With SG4, we obtain for Mg incorporated on the Ca sublattice in Ca-Ru-Zn compound CaRuZn (C2/m) (site fraction 1/12) (remark: doubtful: it includes the strain energy of another functional's geometry) a substitutional energy of 0.09 eV.

With HSE06+D3(BJ), we obtain for Sb incorporated on the Te sublattice in S₃Se₂Sn₃Te (P1) (site fraction 1/4) a substitutional energy of 1.21 eV.

With r²SCAN+rVV10, we obtain for Sn incorporated on the P sublattice in cesium sodium copper phosphide CsNaCuP (P2₁/m) (site fraction 1/8) a substitutional energy of 1.87 eV.

With optB86b-vdW, we obtain for Hg incorporated on the Al sublattice in ordered Ga₀.₅Al₀.₅Sb (I-42d) (site fraction 1/10) (remark: doubtful: it includes the strain energy of another functional's geometry) a substitutional energy of 1.02 eV.

With PBEsol, we obtain for Co incorporated on the Ni sublattice in titanium nickel phosphide TiNiP (Pnma) (site fraction 1/8) a substitutional energy of -0.22 eV.

Calculations on Ge incorporated on the Si sublattice (site 1 of 5) in vanadium cobalt nickel silicide VCo₂NiSi₅ (P3m1) (site fraction 1/20) with PBEsol yield a substitutional energy of 0.67 eV.

Calculations on Ge incorporated on the In sublattice in Zr-In-Pb compound Zr₅InPb₃ (P6₃/mcm) (site fraction 1/4) with optPBE-vdW (remark: doubtful: it includes the strain energy of another functional's geometry) yield a substitutional energy of -1.42 eV.

Calculations on P incorporated on the N sublattice (site 3 of 3) in CN₃Nb₂Ti₂ (P4mm) (site fraction 1/12) with r2SCAN yield a substitutional energy of 3.65 eV.